At the r2SCAN+rVV10 level, wurtzite AlN with In on 4.17% of the cation sites and Lu on 4.17% of the cation sites (stress-free, one quasi-random Al44In2Lu2N48 cell) shows an average Bader charge of N of -2.44 e.